| Crystal | Symmetry | System | Theory | Remark | Result |
|---|---|---|---|---|---|
| CuSbSe | P213 | - | PBEsol | - | density of states within about 0.4 eV of the Fermi energy 0.460 states/eV per atom |
| Hf3CN2 | P4/mmm | - | PBEsol | - | density of states within about 0.4 eV of the Fermi energy 0.248 states/eV per atom |
| Mg3Ag12Al | P4/mmm | neutral Al antisite on the Mg site (AlMg) (site 2 of 2), 32-atom cell | rMS-RPBEl | - | density of states within about 0.4 eV of the Fermi energy 0.305 states/eV per atom |
| ZnGeAs2 | P-4m2 | Sn dopant on a Ge site (SnGe), 1 in 8 | r2SCAN | - | density of states within about 0.4 eV of the Fermi energy 0.050 states/eV per atom |
| Nb10Ge7 | P-31m | neutral missing Ge atom (VGe) (6-fold site), 34-atom cell | SOGGA | - | density of states within about 0.4 eV of the Fermi energy 0.646 states/eV per atom |
| FeCoSn4 | I422 | neutral Co vacancy, 24-atom cell | vdW-DF-cx | - | density of states within about 0.4 eV of the Fermi energy 0.721 states/eV per atom; spin polarization near EF -32.97 %; total spin moment per cell 9.023 μB; largest local spin magnetic moment μ_spin 2.080 μB |
| Hf2Ge | I4/mcm | Ru dopant on a Hf site (RuHf), 1 in 16 | HSE06 | - | density of states within about 0.4 eV of the Fermi energy 0.374 states/eV per atom |
| VCo6Ge | P4/mmm | In dopant on a Ge site (In_Ge), 1 in 4 | r2SCAN | doubtful | density of states within about 0.4 eV of the Fermi energy 0.799 states/eV per atom; spin polarization near EF -51.62 %; total spin moment per cell 32.65 μB; largest local spin magnetic moment μ_spin 1.750 μB |